## CdCr$_{2}$Se$_{4}$ (I4$_{1}$/amd), lead-on-chromium substitution, 1 in 8
DFT (PBEsol) results
total spin magnetic moment of the cell: 20 μ_B
largest atomic spin magnetic moment: 2.973 μ_B

## CaLaCd2, (110) film, about 11 Å thick
DFT (PBE) results
WF: 2.33 eV

## Sc2AlN3 (I4/mmm), (110) surface, 6.6 Å film
GLLB-SC results
computed min. direct gap: 2.483 eV

## C (I4$_{1}$/amd), neutral monovacancy, under -1% of biaxial strain in the (001) plane, 32-atom cell
DFT-LDA results
total spin magnetic moment of the cell: 1.996 μ_B
largest atomic spin magnetic moment: 0.191 μ_B

## tetragonal perovskite BaTiO$_{3}$, neutral oxygen vacancy defect (2-fold site), 40-atom cell, from the pure elements
DFT (PBE) results
defect formation enthalpy ΔH$_{f}$: 5.17 eV

## monoclinic ZrO$_{2}$ (P2$_{1}$/c), (100)-oriented surface, 10.1 Å film
DFT (PBE) results
remark: doubtful: it includes the strain energy of another functional's geometry
E$_{surf}$: 1.44 J/m^2
experiment: ZrO2 (monoclinic, P21/c): mean surface energy = 3.4 J/m² (surface enthalpy, anhydrous surface, averaged over facets, calorimetry on nanoparticles)

## HfZrCN (P3m1), tungsten-on-zirconium substitution, 25% W
vdW-DF results
DOS within ~0.4 eV of E$_{F}$: 0.264 states/eV per atom

## antifluorite Na$_{2}$Se
HSE06@PBE results
computed band-gap energy: 2.95 eV

## CdHgSeTe (P3m1), (11-20)-oriented surface, 4.6 Å film
DFT (r2SCAN) results
E$_{surf}$: 0.16 J/m^2

## B4 MgO, neutral oxygen vacancy defect, 36-atom cell, Mg-rich
DFT (PBE) results
remark: doubtful: it includes the strain energy of another functional's geometry
defect formation enthalpy ΔH$_{f}$: 0.86 eV

## WMoSSe$_{3}$ (Cm), neutral molybdenum interstitial, 24-atom cell
PBE+D3(BJ) results
maximum atomic displacement in the host lattice: 0.996 angstrom

## 2H-SnS2 (P-3m1), sheet, 3 layers
revTPSS results
computed min. direct gap: 1.818 eV
experiment: bulk SnS2 (CdI2 type, P-3m1): smallest direct gap = 2.88 eV (single crystal, forbidden direct transitions, optical absorption)

## ordered Ga$_{0.5}$Al$_{0.5}$Sb (R3m), (11-20)-oriented surface, 11.0 Å film
DFT (PBE) results
average nearest-neighbour interatomic distance: 2.677 angstrom
vertical distance between the film's topmost and bottommost nuclei: 9.329 angstrom
minimum atomic pair distance r$_{min}$: 2.655 angstrom

## Ti$_{3}$GeO$_{8}$ (C2/m)
SCAN results
computed band-gap energy: 1.86 eV

## SnSi2 (Imma), (100) surface, 6.1 Å film, hydrogen-capped
DFT (PBEsol) results
electron affinity (EA): 3.73 eV

## SiGe (C2/m)
HSE06@PBE results
computed widest gap in the density of states around E$_{F}$: 0.999 eV
computed HOMO-LUMO gap: 0.999 eV
experiment: Si0.5Ge0.5 (alloy, amorphous): optical gap = 1.43 eV (film, hydrogenated a-Si,Ge:H, about 50 at.% Ge, magnetron sputtered, Tauc plot)

## α-PbO2-type SnO$_{2}$, (100)-oriented surface, 9.6 Å film
MACE-MPA-0 (machine-learned potential) results
E$_{surf}$: 1.58 J/m^2

## wurtzite GaP (P63mc), (11-20) surface, 5.8 Å film
DFT (PBEsol) results
IP: 5.71 eV
experiment: GaP (F-43m): ionisation energy = 6 eV (approximate)

## HfSTe, neutral Hf vacancy in a sheet, under +2% of biaxial strain in its plane, 36-atom cell, from the pure elements
DFT (PBEsol) results
remark: doubtful: it includes the strain energy of another functional's geometry
defect formation enthalpy ΔH$_{f}$: 4.67 eV

## InSc$_{2}$GaN$_{4}$ (I-4m2)
DFT (PBE) results
a-axis lattice constant: 4.571 angstrom
cell parameter along the c axis: 8.846 angstrom
mass per unit volume: 5.939 g/cm³
average nearest-neighbour interatomic distance: 2.182 angstrom
mean bond length at the In site for 6-fold coordination: 2.279 angstrom

## Na$_{3}$AuS$_{2}$ (R-3c), zinc-on-gold substitution, 1 in 4
PET-OMat-S (machine-learned potential) results
substitution energy: 0.93 eV

## Zr$_{4}$CAs$_{4}$ (I4/mmm), (100)-oriented surface, 9.3 Å film
DFT (PBEsol) results
E$_{surf}$: 0.67 J/m^2

## Mg2Cd2ZnHg3Te8 (Cm)
DFT (r2SCAN) results
CBM effective mass: 0.08 m_e

## PaC2, (001) film, about 9 Å thick, with Ge for the outermost C
DFT-LDA results
WF: 5.06 eV

## PbMgSeTe (R3m), (11-20)-oriented surface, 8.5 Å film
DFT (PBE) results
computed band-gap energy: 1.59 eV

## rhombohedral Bi2Se3 (R-3m), sheet, 2 layers
PBE+D3(BJ) results
electron affinity (EA): 5.09 eV

## Y$_{2}$ScInAl$_{8}$N$_{12}$ (Cm)
DFT (PBE) results
remark: doubtful: it includes the strain energy of another functional's geometry
formation energy from the elements: -1.35 eV atom⁻¹

## ordered Bi$_{2}$Te$_{0.5}$Se$_{0.5}$ (P-3m1)
DFT (PBEsol) results
formation energy from the elements: -0.12 eV atom⁻¹

## ZnSnO$_{3}$ (C2/m), (100)-oriented surface, 6.3 Å film
DFT (PBE) results
E$_{surf}$: 0.55 J/m^2

## NbMo$_{2}$ (Fmmm)
PET-MAD-S 1.6 (machine-learned potential) results
Hill shear modulus: 76.96 GPa
Young's modulus (Voigt–Reuss–Hill average): 199.0 GPa
Poisson's ratio (Hill): 0.293
isotropic aggregate V$_{P}$: 5.237 km/s
polycrystalline transverse sound velocity: 2.833 km/s
Debye temperature from elastic constants: 370.2 K

## SnSi$_{2}$Ge$_{3}$ (P3m1), (11-20)-oriented surface, 4.0 Å film, hydrogen-capped
DFT (r2SCAN) results
electron affinity (EA): 2.82 eV

## Hf2CSn MAX phase (P63/mmc), neutral Sn vacancy, 32-atom cell, from the pure elements
PET-OMat-S (machine-learned potential) results
defect formation enthalpy ΔH$_{f}$: 2.18 eV